compound  symmetry  system  method  remark  result  measured
Co4Pd (11-20) surface  R-3m, #166  7.6 Å thick layer  HSEsol  doubtful: the cells may be in different spin or electronic states, so their differences needn't come from the stated change  electronic density of states near the Fermi level (within about 0.2 eV) 0.224 states/eV per atom; electron spin polarization in an energy window around EF 6.84 %; max. atomic spin moment ms 2.256 Bohr magnetons  -
Ir8Al (001) surface  I4/mmm, #139  3.8 Å thick layer  r2SCAN  -  average nearest-neighbor distance ⟨dNN⟩ 2.568 Å; distance between the top and bottom atomic planes of the slab 1.954 Å; closest atom–atom distance 2.539 Å  -
Ti2Co2Cu2GaAl  P-4m2, #115  neutral vacancy on the Ti sublattice (site 1 of 2), relative to the pure elements, supercell of 32 atoms  PET-OMat-S (machine-learned potential)  -  formation energy E_f 1.37 eV  -
Li2RuSnO6 (100) surface  Pnn2, #34  4.9 Å thick layer  PBEsol  -  magnetization M 0.00 μB per atom  -
β-lead dioxide  P42/mnm, #136  -  SevenNet-l3i5 (machine-learned potential)  -  E_form -0.83 eV per atom  formation enthalpy -276.6 kJ/mol (tetragonal, 293 K)
FePS  P21/c  -  r2SCAN  -  lattice parameter a 5.499 Å; lattice parameter b 5.489 Å; c 5.544 Å  -
VGaO3 (010) surface  Cmcm, #63  12.1 Å thick layer  PBEsol  not the ground state  electronic density of states near the Fermi level (within about 0.2 eV) 0.579 states/eV per atom; electron spin polarization in an energy window around EF 99.96 %; max. atomic spin moment ms 1.672 Bohr magnetons  -
CaPb4S5  I4/m, #87  -  N12  -  calculated widest DOS gap near the Fermi level EF 1.351 eV; calculated energy separation between the highest filled and lowest empty states 1.351 eV  -
Cd2TeSe  P-4m2, #115  -  BLYP  -  highest zone-center phonon frequency of the computed cell 159.1 1/cm; mixing energy relative to CdSe and CdTe in the F-43m structure 14.65 meV per atom  -
CdHgZn3Te5  R3m  -  PBEsol  -  directionally averaged hole effective mass (harmonic mean) 0.112 m0; shear modulus (VRH average) 18.75 GPa; E_VRH 49.51 GPa; second-order elastic constant C11 73.45 GPa; second-order elastic constant C12 31.71 GPa  -
Tl2ZnSnSe4  I-42m, #121  Cd substitutional on Zn, 1 out of 4  r2SCAN50  -  calculated widest DOS gap near the Fermi level EF 3.121 eV; calculated energy separation between the highest filled and lowest empty states 3.121 eV  -
La2Rh2Au  Cmmm  (110) surface, 3.8 Å film  HSE06  -  calculated bandgap energy 0.00 eV  -
La2OS2  Cmc21, #36  -  r2SCAN+D4  -  directionally averaged hole effective mass (harmonic mean) 1.365 m0  -
rhombohedral Mn5Al8  -  Ru substitutional on Al (next to 8 Al and 3 Mn), 1 out of 16  HSE06  -  electronic density of states near the Fermi level (within about 0.4 eV) 0.376 states/eV per atom; electron spin polarization in an energy window around EF -28.33 %; net magnetic moment of the simulation cell (spin only) 36.28 Bohr magnetons; max. atomic spin moment ms 4.137 Bohr magnetons  -
scheelite-type barium molybdate  -  Lu substitutional on Mo, 1 out of 4  TM  -  net magnetic moment of the simulation cell (spin only) 3 Bohr magnetons; max. atomic spin moment ms 0.438 Bohr magnetons  -
NbW2  P21/m  -  PBEsol  -  bulk modulus B0 273 GPa  -
TiGe (001) surface  Cmcm, #63  16.5 Å thick layer  HSE06  -  calculated bandgap energy 0.00 eV  -
CoCuAl3  R3m  -  PBEsol  -  bulk modulus B0 113 GPa  -
Mo3Cr  P4/mmm  (110) surface, 4.3 Å film  LDA  doubtful  electronic density of states near the Fermi level (within about 0.2 eV) 1.178 states/eV per atom  -
NbPd14Zn  P4/mmm, #123  neutral vacancy on the Pd sublattice (site 3 of 5), calculated in a cell of 32 atoms  r2SCAN  -  mean outward relaxation of the nearest neighbours around the defect -0.028 Å; maximum change in position of a host atom 0.049 Å  -
BaHfAs2 (11-20) surface  P63/mmc, #194  10.0 Å thick layer  HSE06  doubtful  calculated bandgap energy 0.24 eV  -
CsAlSe2 (110) surface  Ama2, #40  11.0 Å thick layer  r2SCAN+D4  doubtful: it includes the strain energy of another functional's geometry  γ_surf 0.47 J/m^2  -
V2Ir3Zn (101) surface  P4/mmm, #123  10.7 Å thick layer  PBEsol  -  γ_surf 2.84 J/m^2  -
Ga8PGeAs5Sb  P1, #1  small pair separation  HSE06  -  calculated widest DOS gap near the Fermi level EF 0.823 eV; calculated energy separation between the highest filled and lowest empty states 0.000 eV  -